{"compound": "K2SiS4", "space_group": "C2/c", "method": "r2SCAN meta-GGA", "mass per unit volume [g/cc]": 2.00, "formation energy with respect to competing phases [meV atom⁻¹]": 23, "cohesive energy E_c [eV per atom]": 3.69}
{"compound": "Li2B", "space_group": "R3m", "method": "r2SCAN+rVV10", "mass per unit volume [g/cc]": 0.94, "formation energy with respect to competing phases [meV atom⁻¹]": 53, "cohesive energy E_c [eV per atom]": 3.29, "density of states at the Fermi level [per eV per atom]": 0.25}
{"compound": "Sc17CO6N10", "space_group": "C2/m", "method": "r2SCAN meta-GGA", "mass per unit volume [g/cc]": 4.38, "cohesive energy E_c [eV per atom]": 6.69, "density of states at the Fermi level [per eV per atom]": 0.174}
{"compound": "Tm5Mg2S8", "space_group": "I4/mmm", "method": "r2SCAN meta-GGA", "mass per unit volume [g/cc]": 6.17, "formation energy with respect to competing phases [meV atom⁻¹]": 64, "density of states at the Fermi level [per eV per atom]": 0.23}
{"compound": "NaSbTe2", "space_group": "R-3m", "experiment": "NaSbTe2 (cubic, Fm-3m): density = 5.24 g/cm³ (X-ray density, metastable, quenched)", "method": "r2SCAN+rVV10", "mass per unit volume [g/cc]": 5.36, "formation energy with respect to competing phases [meV atom⁻¹]": -30, "cohesive energy E_c [eV per atom]": 2.77}
{"compound": "Mg3GeTe", "space_group": "R3m", "method": "r2SCAN+rVV10", "mass per unit volume [g/cc]": 3.42, "formation energy with respect to competing phases [meV atom⁻¹]": 75, "cohesive energy E_c [eV per atom]": 2.95}
{"compound": "K2ThCl6", "space_group": "Pbcn", "method": "r2SCAN+rVV10", "mass per unit volume [g/cc]": 3.50, "formation energy with respect to competing phases [meV atom⁻¹]": 6, "cohesive energy E_c [eV per atom]": 4.27}
{"compound": "γ-Nb4N3", "space_group": "I4/mmm", "experiment": "NbN0.75 (alloy, γ, I4/mmm): density = 8.32 g/cm³ (pycnometric)", "method": "r2SCAN meta-GGA", "mass per unit volume [g/cc]": 8.25, "formation energy with respect to competing phases [meV atom⁻¹]": 80, "cohesive energy E_c [eV per atom]": 6.86, "density of states at the Fermi level [per eV per atom]": 0.35}